crystal	space group	method	result
FeBi<sub>4</sub>S<sub>7</sub>	C2/m, No. 12	r2SCAN meta-GGA	electron occupation of the 6s subshell per bismuth atom 1.9; mean energy of the filled bismuth 6s states measured from the valence band edge -10.85 eV; electron occupation of the 6p subshell per bismuth atom 2.2; electron occupation of the 3d subshell per iron atom 6.3; mean energy of the filled iron 3d states measured from the valence band edge -3.01 eV; electron occupation of the 3p subshell per sulfur atom 4.7
Pt<sub>3</sub>MgLa<sub>2</sub>Si<sub>4</sub>	P-4m2, No. 115	r2SCAN meta-GGA	C<sub>abs</sub>/V of a small sphere in water (400–700 nm) 17 μm²/μm³; C<sub>abs</sub>/V of a small sphere in water (700–1350 nm) 8.8 μm²/μm³
ZnRhLaGe<sub>2</sub>	I-4m2, No. 119	r2SCAN meta-GGA	shear elastic modulus 43.9 GPa; Young's modulus (Y) 116 GPa; Poisson's ratio (μ) 0.32; crystallographic density D<sub>x</sub> 7.93 g/cm^3; bulk modulus (K) 108 GPa; universal anisotropy index A^U 0.10
Ru<sub>2</sub>AmBiO<sub>7</sub>	Imma, No. 74	r2SCAN meta-GGA	volume per atom 12.5 Å3/atom
ZnRhRuTi	P4mm, No. 99	r2SCAN meta-GGA	DOS at E<sub>F</sub> 0.48 per eV per atom
MgCaBa<sub>4</sub>	P4/mmm, No. 123	r2SCAN meta-GGA	Ba 5d PDOS at E<sub>F</sub> (states/eV/Ba atom) 0.94; Ca 3d PDOS at E<sub>F</sub> (states/eV/Ca atom) 0.52
SnIn<sub>6</sub>Ca	P4/mmm, No. 123	r2SCAN meta-GGA	elastic modulus c<sub>11</sub> 47.3 GPa; elastic modulus c<sub>12</sub> 33.8 GPa; elastic modulus c<sub>13</sub> 41.3 GPa; elastic modulus c<sub>33</sub> 51.6 GPa; elastic modulus c<sub>44</sub> 17.2 GPa; elastic modulus c<sub>66</sub> 9.5 GPa
Al<sub>2</sub>NiNb	P4/mmm, No. 123	r2SCAN meta-GGA	elastic modulus c<sub>11</sub> 277 GPa; elastic modulus c<sub>12</sub> 93.4 GPa; elastic modulus c<sub>13</sub> 130 GPa; elastic modulus c<sub>33</sub> 219 GPa; elastic modulus c<sub>44</sub> 124 GPa; elastic modulus c<sub>66</sub> 64.6 GPa
Au<sub>2</sub>AgPt	Cmmm, No. 65	r2SCAN meta-GGA	volume per atom 16.8 Å3/atom
Ga<sub>3</sub>Ag<sub>3</sub>Y	P2<sub>1</sub>/m, No. 11	r2SCAN meta-GGA	ρλ along the worst axis 31.8 ×10⁻¹⁶ Ω m²
TcNaCsBr<sub>6</sub>	P-31c, No. 163	r²SCAN+rVV10	Br-site V<sub>zz</sub> 34.0 ×10²¹ V/m²; η<sub>Q</sub>(Br) 0.10; Br NQCC (absolute value) 253 MHz; highest NQR transition frequency for Br 127 MHz
TaY<sub>6</sub>O<sub>12</sub>	R-3, No. 148	r2SCAN meta-GGA	ΔE to next VB (same spin) 0.00 eV